Calculated properties

The (10-10) surface plane of Sr3Au2 [No. 148] (terminated by Sr2Au over Au) was studied in r²SCAN, where its change in distance of the outermost Sr atoms from the slab midplane on relaxation equals -0.08 Å and its change in distance of the outermost Au atoms from the slab midplane on relaxation equals -0.61 Å.